Calculations on VLi₆Br₂Cl₆ (Fm3̄m, cubic) with DFT-LDA yield an electron effective mass m* of 1.26 m₀.
Calculations on a freestanding sheet of tetradymite (Bi₂Te₂S) (R3̄m, rhombohedral) (2L) with LDA (VWN) yield an electron effective mass m* of 0.08 m₀.
With DFT (PBE), we obtain for Al₃InMg₂O₈ (Cm, monoclinic) an electron effective mass m* of 0.33 m₀.
Calculations on TaNaKAsO₆ (F4̄3m, cubic) with DFT (PBE) yield an electron effective mass m* of 0.36 m₀.
With PBE+D3(BJ), we obtain for a freestanding sheet of ε-indium monoselenide (2L) an electron effective mass m* of 0.15 m₀.
With DFT (PBE), we obtain for a freestanding sheet of PtSn₂S₃Se₃ (Cm, monoclinic) (number of layers: 1) (remark: doubtful) an electron effective mass m* of 1.07 m₀.
With DFT (PBEsol), we obtain for a sheet of Hf3ZrSe5S3 an electron effective mass m* of 0.33 m₀.
Calculations on InAlSc₃YN₆ (Pmm2, orthorhombic) with DFT (PBEsol) yield an electron effective mass m* of 0.35 m₀.
With PBE+D3(BJ), we obtain for a sheet of Hf3S4Se2 (Cm) (1 layer) (remark: doubtful) an electron effective mass m* of 0.39 m₀.
Calculations on GaInSc₂Si₄O₁₄ (C2, monoclinic) with DFT (PBEsol) yield an electron effective mass m* of 0.56 m₀.
With r2SCAN meta-GGA, we obtain for Sn₂Tl₃CsCl₁₂ (P4̄m2, tetragonal) an electron effective mass m* of 0.52 m₀.
Calculations on anti-Ruddlesden-Popper Ca₄Sb₂O with rSCAN yield an electron effective mass m* of 0.24 m₀.